Computed values

compound & symmetry & case & theory & density of electronic states g(E) within roughly 0.4 eV on either side of the Fermi level [states/eV per atom] \\
\hline
Mg2Pd3Sn3 & P63/mcm & Pb substituting for Mg, 1 in 8 & rMS-RPBEl & 0.347 \\
alpha-MoB2 & P6/mmm & fluorine incorporated on the boron sublattice (FB), 1 in 16 & DFT-PBEsol & 0.439 \\
MgHfNi4 & F-43m & neutral vacant hafnium site (VHf), 24-atom cell & HSEsol & 0.526 \\
L12 TaCo3 & Pm-3m & arsenic incorporated on the cobalt sublattice (AsCo), 1 in 24 & DFT-r2SCAN & 0.697 \\